## low-density amorphous InGaZnO4 (5.24 g/cm³), O atom (bonded to 1 In, 1 Ga and 2 Zn at 1.91 to 2.17 Å), melt-quench model no. 6, without defects
r2SCAN with semicore states results
remark: such values missed their lab check; a learned potential made the glass; the sign means little, as η is near 1
C_Q(¹⁷O): 2.80 MHz

## molybdenum (Mo) (Im-3m), In substituting for Mo at the (112) coherent twin boundary
PBEsol on r2SCAN geometries results
remark: not checked against measurements
segregation energy at the site closest to the fault plane (negative = bound): -0.176 eV
minimum segregation energy among sites near the fault, negative if attractive: -0.183 eV